DFT results

When a C atom (bonded to 2 N, and to Si of the surface) of intact adsorbed 1,3-dimethylimidazol-2-ylidene on amorphous SiO2 with a surface Si-CH3 density of 4.1 nm⁻² (adsorption density 0.69 nm⁻²) is calculated with PBEsol ΔSCF on r2SCAN+rVV10 geometries (remark: not checked against measurements; one small patch, and a learned potential made the glass), the core-level C 1s binding-energy shift (relative to C bonded to 2 N in gaseous IMe) is 1.26 eV.